Calculated properties

* Th2Te4O11Cl2 (P-1): r2SCAN, of the electrons alone, at long wavelengths birefringence 0.201, refractive index n 2.019
* Tl2HgGeSe4 (I-42m, #121): r2SCAN, of the electrons alone, at long wavelengths birefringence 0.200, refractive index n 3.032